DFT results

Compound  Space group  Theory  me* [m₀]
RbAgAl2Cl8  #147  r2SCAN+rVV10  0.48
IrCuCdH6  #5  r2SCAN  0.57